First-principles data

1. intermetallic Sc3ZnAl2 in P4/mmm: DFT (PBEsol) min. optical phonon freq. at Γ (imag. as negative) 118.5 cm⁻¹